NbIn2 [P4/nmm] | DFT (r2SCAN) | calculated density 7.88 g/cm³ | energy of cohesion 3.66 eV per atom | density of states at the Fermi energy 0.414 per eV per atom
hexagonal IrBeAl intermetallic [#189] | DFT (PBE) | calculated density 9.86 g/cm³ | energy above the lowest-energy combination of other phases 141 meV/atom | energy of cohesion 5.39 eV per atom | density of states at the Fermi energy 0.41 per eV per atom
rhombohedral titanium oxide (Ti3O) [#166] | DFT (r2SCAN) | calculated density 4.93 g/cm³ | energy above the lowest-energy combination of other phases 99 meV/atom | energy of cohesion 5.66 eV per atom | density of states at the Fermi energy 0.67 per eV per atom
hexagonal ZrNi4Cd intermetallic [#186] | DFT (r2SCAN) | calculated density 9.11 g/cm³ | energy above the lowest-energy combination of other phases 21 meV/atom | energy of cohesion 4.55 eV per atom | density of states at the Fermi energy 0.38 per eV per atom
monoclinic Rb2CO3 [#14] | DFT (r2SCAN) | calculated density 3.55 g/cm³ | energy above the lowest-energy combination of other phases -289 meV/atom | energy of cohesion 4.82 eV per atom; vs expt.: density = 3.5 g/cm³
hexagonal HoGa2 intermetallic [#191] | DFT (r2SCAN) | calculated density 8.25 g/cm³ | energy above the lowest-energy combination of other phases -76 meV/atom | density of states at the Fermi energy 0.35 per eV per atom
monoclinic Ta2VO6(AsO4) [#8] | DFT (r2SCAN) | calculated density 4.78 g/cm³ | energy of cohesion 6.23 eV per atom
tetragonal ordered Na0.5Li0.5Cl [#122] | DFT (r2SCAN) | calculated density 1.72 g/cm³ | energy of cohesion 3.33 eV per atom
NiMn(OH)6 [P1] | r2SCAN+U+rVV10 | calculated density 3.68 g/cm³ | energy above the lowest-energy combination of other phases 10 meV/atom
hexagonal WTc3 intermetallic [#194] | DFT (r2SCAN) | calculated density 13.51 g/cm³ | energy of cohesion 6.55 eV per atom | density of states at the Fermi energy 1.16 per eV per atom
tetragonal potassium barium gallium telluride (KBaGaTe5) [#140] | r2SCAN+rVV10 | calculated density 5.41 g/cm³ | energy above the lowest-energy combination of other phases 17 meV/atom | energy of cohesion 3.28 eV per atom
triclinic Cs3NiO2(O2)2 [#2] | r2SCAN+U | calculated density 4.01 g/cm³ | energy above the lowest-energy combination of other phases 14 meV/atom
CuPt-type In0.5Ga0.5P | r2SCAN+rVV10 | calculated density 4.50 g/cm³ | energy above the lowest-energy combination of other phases 41 meV/atom | energy of cohesion 3.59 eV per atom
tetragonal CaTi2Ga4 intermetallic [#139] | DFT (r2SCAN) | calculated density 5.49 g/cm³ | energy above the lowest-energy combination of other phases 63 meV/atom | energy of cohesion 3.75 eV per atom | density of states at the Fermi energy 0.58 per eV per atom
hexagonal uranium platinum arsenide (UPtAs) [#194] | DFT (r2SCAN) | calculated density 13.40 g/cm³ | density of states at the Fermi energy 0.644 per eV per atom
tetragonal barium lead titanium oxide (BaPbTi2O6) [#99] | DFT (r2SCAN) | calculated density 6.99 g/cm³ | energy of cohesion 6.09 eV per atom
orthorhombic niobium osmium arsenide (NbOsAs) [#62] | DFT (PBE) | calculated density 12.57 g/cm³ | energy above the lowest-energy combination of other phases 231 meV/atom | energy of cohesion 6.35 eV per atom | density of states at the Fermi energy 0.38 per eV per atom
rhombohedral thallium molybdenum fluoride (Tl3Mo2F9) [#160] | r2SCAN+U | calculated density 6.48 g/cm³ | energy above the lowest-energy combination of other phases 63 meV/atom
tetragonal MgCu5Al2 intermetallic [#123] | DFT (PBE) | calculated density 6.13 g/cm³ | energy above the lowest-energy combination of other phases 40 meV/atom | energy of cohesion 3.41 eV per atom | density of states at the Fermi energy 0.25 per eV per atom
rhombohedral mercury cobalt tantalum oxide (Hg2CoTaO6) [#148] | DFT (r2SCAN) | calculated density 10.94 g/cm³ | energy above the lowest-energy combination of other phases 125 meV/atom | energy of cohesion 4.54 eV per atom
tetragonal Mn2Rh4PtAlB2 [#127] | DFT (r2SCAN) | calculated density 10.06 g/cm³ | energy of cohesion 5.63 eV per atom | density of states at the Fermi energy 0.204 per eV per atom
FeTiI4 [P-3m1] | r2SCAN+U+rVV10 | calculated density 5.08 g/cm³ | energy above the lowest-energy combination of other phases 9 meV/atom
K9Rh2O9 [C2/m] | DFT (r2SCAN) | calculated density 3.18 g/cm³ | energy above the lowest-energy combination of other phases 47 meV/atom | energy of cohesion 3.47 eV per atom
monoclinic (SBr2)(POBr2Cl) [#11] | r2SCAN+D4 | calculated density 2.90 g/cm³